Compound & Space group & Case & Theory & Remark & Result \\
\hline
tetragonal HfTaC2 & P4/nmm & - & SG4 & - & N(E) within ~0.2 eV of E_F 0.271 states/eV per atom \\
tetragonal NbNiAl2 & P4/mmm & (110) surface plane, slab thickness = 10.1 Å & WC & - & N(E) within ~0.2 eV of E_F 0.472 states/eV per atom \\
Sc4NiCu2Ga & R-3m & (11-20) surface, 9.1 Å film & HSE06 & - & N(E) within ~0.2 eV of E_F 0.526 states/eV per atom \\
tetragonal Ni3In & I4/mmm & (100) surface plane, slab thickness = 3.8 Å & PBEsol & - & N(E) within ~0.2 eV of E_F 1.448 states/eV per atom; spin polarization around the Fermi energy -43.81 %; max. atomic spin moment m_s 0.494 μ_B \\
trigonal V3CrAl2C2 & P3m1 & (11-20) surface plane, slab thickness = 7.2 Å & PBEsol & - & N(E) within ~0.2 eV of E_F 0.768 states/eV per atom \\
CaZn2GaAl & - & film, in (100) orientation,, thickness ≈ 10 Å, indexed as {100} in the underlying tetragonal cell, Cd substituted for the outermost Al & r2SCAN & - & N(E) within ~0.2 eV of E_F 0.475 states/eV per atom \\
Rh3Pt & I4/mmm & (100) surface, 7.6 Å film & HSE06 & - & N(E) within ~0.2 eV of E_F 1.231 states/eV per atom \\
rhombohedral MgYPd4Sn2 & R-3m & - & HSE06 & - & N(E) within ~0.2 eV of E_F 0.344 states/eV per atom \\
trigonal Y2RhZn6 & P-3m1 & - & LDA & - & N(E) within ~0.2 eV of E_F 0.611 states/eV per atom \\
MgTaIr2 & P4/mmm & (110) surface, 4.2 Å film & LDA & - & N(E) within ~0.2 eV of E_F 0.657 states/eV per atom \\
Zr2N & P-3m1 & (10-10) surface, 14.1 Å film & WC & - & N(E) within ~0.2 eV of E_F 1.107 states/eV per atom \\
rhombohedral Ba2Pd6AlSb & R-3m & - & vdW-DF3-opt2 & - & N(E) within ~0.2 eV of E_F 0.362 states/eV per atom \\
tetragonal Co5BSi2 & I4/mcm & (101) surface plane, slab thickness = 3.8 Å & r2SCAN & - & N(E) within ~0.2 eV of E_F 0.443 states/eV per atom; spin polarization around the Fermi energy -22.04 %; max. atomic spin moment m_s 1.708 μ_B \\
monoclinic V6C5 & C2/m & (110) surface, 4.2 Å film & vdW-DF2 & - & N(E) within ~0.2 eV of E_F 0.876 states/eV per atom \\
MgLaYAg & P4mm & - & HSE06 & - & N(E) within ~0.2 eV of E_F 0.645 states/eV per atom; average Fermi velocity 4.092 10⁵ m/s \\
LaFeCN & P4/nmm & (100) surface, 5.4 Å film & r2SCAN+rVV10 & - & N(E) within ~0.2 eV of E_F 0.347 states/eV per atom; spin polarization around the Fermi energy 16.78 %; max. atomic spin moment m_s 2.566 μ_B \\
orthorhombic TiTaMo2 & Cmcm & (110) surface plane, slab thickness = 10.3 Å & HSE03 & - & N(E) within ~0.2 eV of E_F 0.984 states/eV per atom \\
Ni2Sn3 & - & film, in (0001) orientation,, about 11 Å thick, with cobalt in place of the outermost nickel & PBEsol & - & N(E) within ~0.2 eV of E_F 0.856 states/eV per atom; spin polarization around the Fermi energy -28.97 % \\
tetragonal TiWCr2N2 & P4mm & (110) surface plane, slab thickness = 8.3 Å & r2SCAN & - & N(E) within ~0.2 eV of E_F 0.397 states/eV per atom \\
orthorhombic Co4Ni3 & Immm & (100) surface plane, slab thickness = 4.9 Å & r2SCAN+rVV10 & - & N(E) within ~0.2 eV of E_F 0.835 states/eV per atom; spin polarization around the Fermi energy -67.65 %; max. atomic spin moment m_s 2.098 μ_B \\
Y3Ir2AgIn3 & P-62m & - & r2SCAN & doubtful & N(E) within ~0.2 eV of E_F 0.566 states/eV per atom \\
cubic TiWMoAl & F-43m & - & HSE06 & - & N(E) within ~0.2 eV of E_F 0.902 states/eV per atom; average Fermi velocity 2.927 10⁵ m/s \\
Co & Fm-3m & (111) surface, 10.0 Å film & MVS & - & N(E) within ~0.2 eV of E_F 0.898 states/eV per atom; spin polarization around the Fermi energy -70.16 %; max. atomic spin moment m_s 1.950 μ_B \\
Sc2GeN & P63/mmc & - & r2SCAN+rVV10 & - & N(E) within ~0.2 eV of E_F 0.274 states/eV per atom \\